First-principles data

According to DFT (r2SCAN), Ca₂AuPBr₂ in P6₃/mmc has a formation enthalpy of -1.6 eV/atom.
At the derived from VASP (r2SCAN) and from harmonic phonons (PBEsol) level, TbCo₂B₂ in I4/mmm shows a harmonic volumetric lattice heat capacity C_V/V at 298 K (PBEsol) of 2.73 MJ/(m³·K).
According to DFT (r2SCAN), LuNiIrB in P1 has a cell volume per atom of 14 A^3/atom.
At the a calculation of effective masses (r2SCAN on HSE06+D3's structure, without spin-orbit coupling) level, ordered HfSe₀.₄S₂.₆ in P2₁/m shows a splitting between the spin-up and spin-down valence band maxima of 0.00 eV.
At the DFT (r2SCAN) level, NaAlSiS₄ in I4̄ (remark: without LO-TO splitting) shows a top zone-centre optical mode of 528 1/cm.
According to r2SCAN+rVV10, Na₄ZnPCl₃ in P6₃/mmc has a mass per unit volume of 2.58 g/cm3 and a cohesive energy per atom of 3.13 eV/atom.
At the r2SCAN+rVV10 level, BaSe₂ in I4/mcm shows a net magnetization of 0.0 μ_B/atom.
According to DFT (r2SCAN), Ti3Fe4Zn in Im-3m has a cell volume per atom of 13 A^3/atom.
According to DFT (r2SCAN), V2H in C222 has a mass per unit volume of 5.88 g/cm3, an energy above the convex hull of competing phases of -2 meV/atom, a cohesive energy per atom of 4.08 eV/atom and a DOS(E_F) of 0.67 per eV per atom.
At the r2SCAN+U level, ZnMnO₂ in P3m1 shows a formation enthalpy of -1.8 eV/atom.
According to r2SCAN, of the electrons alone, at long wavelengths, Na₂Pb₂Te₃ in R3̄m has a real part of the refractive index of 3.246 and an optical birefringence of 0.646.
According to DFT (r2SCAN), NaAuTe in Pnma has an electronic dielectric constant of 7.45.
According to DFT (r2SCAN), Ti₂Al₇C in R3̄m has a formation enthalpy of -0.3 eV/atom.
At the DFT (r2SCAN) level, KCu₄AsS₄ in P2₁ shows a formation enthalpy of -0.5 eV/atom.
At the hybrid DFT (HSE06) level, ZrNI in Ama2 shows a theoretical direct band gap of 2.34 eV.
At the hybrid DFT (HSE06) level, PbZr(AsO4)2 in I-4 shows a theoretical direct band gap of 3.64 eV.
At the DFT (PBEsol) level, InTaSeS in P3m1 shows an intrinsic (phonon-limited) resistivity along the easy transport direction at 300 K of 50.20 μΩ-cm, a maximum-to-minimum directional resistivity ratio of 1.02, a resistivity due to phonon scattering at 77 K, calculated with Ziman's formula of 10.66 μΩ-cm, a phonon-limited (1/ρ)(dρ/dT) at T = 300 K of 0.35 % per K, a τ_Drude(300 K) of 8.1 fs and a PBEsol plasma energy of 3.44 eV.
According to r2SCAN, of the electrons alone, at long wavelengths, AcBN₂ in Cmc2₁ has a real part of the refractive index of 2.428 and an optical birefringence of 0.118.
At the r2SCAN+rVV10 level, beta-P₄S₅ shows a formation enthalpy of -0.2 eV/atom. In experiments on P4S5 (P21), the formation enthalpy is -72.8 kcal/mol (298 K).
At the r2SCAN, from the optical spectrum level, Sc2Ni2Sn in P4/mbm shows a Drude plasma frequency of 4.29 eV.
According to r2SCAN, of the electrons alone, NbOCl₃ in P4̄2₁m has an optical birefringence of 0.087 and a real part of the refractive index of 1.963.
At the DFT (r2SCAN) level, PdCuH in P4/mmm shows an ω_ln of 36.5 meV, a r2SCAN London penetration depth λ_L in the clean limit of 38 nm, an intrinsic coherence length ξ_0 from r²SCAN of 1559 nm, a Fermi-surface variation of the superconducting energy gap Δ calculated with r2SCAN of 163 % and a twice the first moment of the Eliashberg function α²F(ω) in r2SCAN of 1278 meV².
At the DFT (r2SCAN) level, Na3BP2 in P21/c shows a pressure coefficient of the mean refractive index of 17.75 10⁻³ per GPa, a stress-optical constant C_max of 85.61 per TPa, a maximum M_2 (longitudinal acoustic mode) of 26.74 10⁻¹⁵ s³/kg and a maximum n⁷p²/(ρv) for Brillouin scattering of 1317.8 10⁻⁹ m² s/kg.
According to PBEsol, at 300 K with vibrations, BaCu₆P₂ in P4/mmm has a PBEsol volume at 300 K including vibrational effects of 15.76 A^3/atom.
At the r2SCAN+rVV10 level, LiLaIn2I6 in R3 shows a cell volume per atom of 41 A^3/atom.
According to DD-RSH-CAM with spin-orbit coupling, CaPtH₆ in F4̄3m has a theoretical band gap E_g of 5.3 eV.
According to DFT (r2SCAN), MgRh₃Al₂ in P3̄m1 has a lowest principal value of ρ_e-ph at 300 K from the r2SCAN functional of 2.64 μΩ-cm, a resistivity anisotropy ρ_max/ρ_min (r2SCAN) of 1.38, a ρ_ph(77 K) from Ziman's formula with r2SCAN of 0.34 μΩ-cm, a temperature coefficient of resistivity (TCR) due to electron-phonon scattering at 300 K, calculated with r2SCAN of 0.39 % per K, a r2SCAN Drude scattering time τ at 300 K of 62.2 fs and an unscreened plasma frequency ω_p from the r²SCAN functional of 5.20 eV.
According to DFT (r2SCAN), Tb₂RhSi₃ in P6/mmm has a mass per unit volume of 7.28 g/cm3, an energy above the convex hull of competing phases of 5 meV/atom and a DOS(E_F) of 0.40 per eV per atom.
At the r2SCAN+rVV10 level, K₂ZnSn₂Se₆ in P4/ncc shows a mode-averaged longitudinal polar-optical phonon energy of 22 meV and a zero-frequency permittivity ε(0) used in polaron modelling of 8.6.
At the r2SCAN+rVV10 level, ordered Ga₀.₅Al₀.₅F₃ in R3̄ shows a static k value of 5.
At the DFT (r2SCAN) level, Ba3SrO4 in Pmmm shows a mass per unit volume of 5.77 g/cm3 and a cohesive energy per atom of 5.20 eV/atom.
According to r2SCAN+rVV10, Ge₅Te₂I₂ in P3̄m1 has a cell volume per atom of 31 A^3/atom.